PET-OMat-S (machine-learned potential) run on W3V2Ti2 in No. 166 finished: formation energy = -0.04 eV/atom
PET-OMat-S (machine-learned potential) run on RbKFe2Se4 in C2, Pb substituting for Fe (site 2 of 2), 1 in 8 finished: substitution energy = 0.54 eV